Simulation summary

Calculations on a neutral C interstitial in SnSi7C8 in Pm (32-atom cell) with DFT-PBE (remark: doubtful: the moment doesn't fit the electron count, so bands are partly filled on this k-mesh) yield a net spin moment of the cell of 1 μB and a largest spin moment on one atom of 0.159 μB.
With DFT-PBE, we obtain for MnCo2Pd in P4mm a density of states within about 0.2 eV of the Fermi level of 0.713 states/eV per atom, a mean Fermi velocity of 3.092 10⁵ m/s, a spin polarisation near the Fermi level of -48.91 % and a largest spin moment on one atom of 3.438 μB.